Task: estimate the PBEsol ΔSCF on r2SCAN+rVV10 geometries result for a Zr atom (bonded to 4 Br, and to 3 Cu of the surface) of intact adsorbed ZrBr4 on bare Cu(111) (coverage 1.14 per nm²) (remark: not checked against measurements; less sure for a transition metal in a compound).
Answer: XPS chemical shift of Zr 3d5/2 vs. Zr bonded to 4 Br in ZrBr4(g) (adsorbate-free surface work function added) -3.21 eV

Q: What does ωB97X-D3(BJ) give for gaseous RuOCl⁺ (singlet, cation of: chlorooxoruthenium)?
A: The Ru–O separation is 1.562 angstrom, the Ru–Cl separation is 2.139 angstrom and the Cl-Ru-O bond angle is 147 degrees.

Task: estimate the DFT (PBEsol) result for a perovskite SrTiO3/BaTiO3 (111) superlattice (2 and 2 cation planes in turn, stress-free, space group Cm, pseudocubic axes a ≤ b ≤ c) (remark: the same calculation in r2SCAN+rVV10 missed its lab check; the cell is polar, so this may be a frozen ferroelectric's response; omits the quantum motion that keeps real SrTiO3 non-polar).
Answer: soft-mode wavenumber along a 92 cm⁻¹, soft-mode wavenumber along b 92 cm⁻¹, soft-mode frequency (E ∥ c) 100 cm⁻¹, relative weight of the soft mode in the phonon part of the permittivity (E ∥ a) 0.20, soft-mode fraction of the ionic dielectric tensor component ε_ion,bb 0.18 and fractional soft-mode contribution to ε_ion along c 0.15

Q: What does r2SCAN meta-GGA give for monoclinic Hf0.5Zr0.5O2, space group P21/c, doped with magnesium (3.12% of cation sites) and containing 1.56% compensating oxygen vacancies (clamped to the polar phase's (111) plane at -1% biaxial strain, in its own lowest orientation, one quasi-random Zr16Hf15MgO63 cell) (remark: not checked against measurements; the monoclinic phase is strongly distorted)?
A: The computed bandgap energy (counting any defect levels) is 4.41 eV.

Task: estimate the binary-encounter-Bethe (BEB) theory on Hartree-Fock orbitals with an ωB97M-V threshold result for gaseous PhCF3 (name: trifluoromethylbenzene) (remark: not checked against measurements).
Answer: electron-impact total ionization cross section (TICS) at 10 eV 0.0469 Å², electron-impact total ionization cross section (TICS) at 12 eV 0.642 Å², electron-impact total ionization cross section (TICS) at 15 eV 1.59 Å², electron-impact total ionization cross section (TICS) at 20 eV 3.93 Å², electron-impact total ionization cross section (TICS) at 30 eV 8.62 Å² and electron-impact total ionization cross section (TICS) at 50 eV 13.4 Å²

Q: What does r2SCAN meta-GGA give for Li substituting for Hf (Li_Hf) in monoclinic HfO2 (charge -3)?
A: The distance between Li and its 7th closest O neighbour is 2.57 angstrom.

Task: estimate the r2SCAN meta-GGA result for hydrogen interstitial (H_i) in low-density amorphous InGaZnO4, density 5.53 g/cc (168-atom sample no. 2, Fermi level at the conduction band minimum, against ½H2) (remark: a learned potential made the glass; not checked against measurements; the trap may ionise in a larger cell; includes a lasting rearrangement of the glass).
Answer: formation energy of the charge -1 defect at its most stable site as an OH group with two electrons trapped alongside 0.35 eV

Task: estimate the r2SCAN ΔSCF on HSE06 geometries result for an O atom (bonded to 1 Ga at 1.86 Å, 1 Zn at 1.99 Å and 2 In at 2.32 to 2.37 Å; 3.1 Å from the defect's centre; 3.1 Å into the amorphous InGa3Zn2O8 from the interface) at C on O's site with added H (charge +3; 0.7 Å into the amorphous InGa3Zn2O8 from the interface) in a stack of amorphous HfO2 film on amorphous InGa3Zn2O8 (remark: atoms' shifts narrowly missed their lab check; one small model of the interface; includes a wider rearrangement of the stack; atoms move off their sites; a lower structure may be missing).
Answer: O 1s chemical shift relative to the same atom in the absence of the defect 0.45 eV